Gd3YSc4O12 (space group Pm) by SevenNet-l3i5+D3(BJ) (machine-learned potential) -> cell volume per atom 12 Å3/atom
Cu₈Ti₃ (space group C2/m, monoclinic) by EAM (force field) -> cell volume per atom 14 Å3/atom
Nb₄CoIr₃ (space group Pm, monoclinic) by MACE-MPA-0 (machine-learned potential) -> cell volume per atom 16 Å3/atom
Ba2Pd6CuP (space group R-3m), (10-10) surface, 7.8 Å film by HISS -> electronic density of states near the Fermi level (within about 0.2 eV) 0.307 states/eV per atom
SrNi₂Si₂ (space group I4/mmm, tetragonal), (101) slab, t_film = 11.2 Å by HISS (remark: doubtful: it includes the strain energy of another functional's geometry) -> specific surface energy 1.1 J m⁻²
Ni₂AlSi₃ (space group C222₁, orthorhombic) by DFT-HSE06 -> cell volume per atom 13 Å3/atom
ScInAlN3 (space group C2/c), (010) surface, 14.0 Å film by DFT-r2SCAN -> ionisation energy 4.8 eV
Pd₃Te₄ (space group I4₁/amd, tetragonal), Pt dopant on a Pd site (PtPd) (4-fold site), 1 out of 12 by TM -> electronic density of states near the Fermi level (within about 0.4 eV) 0.562 states/eV per atom
SrY2Sn9 (space group P4/mmm) by DFT-r2SCAN (remark: doubtful: the k-mesh, or the interpolation on it, may be too coarse) -> lattice parameter a 4.776 Å, cell length c 14.02 Å
RhNiP (space group P31m), Se substituting for P (3-fold site), 1 in 9 by PET-OMAD-S (machine-learned potential) -> energy of substitution 1.5 eV
tetragonal Na3SbS4 (space group P-421c), neutral H interstitial, 32-atom cell by DFT-r2SCAN -> total spin moment ms of the cell 1 Bohr magnetons, highest spin magnetic moment among all atomic sites 0.205 Bohr magnetons
CaAlSi (space group I4₁md, tetragonal), Ge dopant on a Si site (GeSi), 1 out of 10 by r2SCAN+SOC (remark: doubtful: it includes the strain energy of another functional's geometry) -> energy of substitution -0.2 eV